Task: estimate the HSE06 hybrid DFT result for Pb<sub>6</sub>Se<sub>3</sub>STe<sub>2</sub> [C2].
Answer: mixing energy relative to Pb<sub>3</sub>S<sub>2</sub>Te and Pb<sub>3</sub>Se<sub>2</sub>Te in the Immm structure 1.284 meV/atom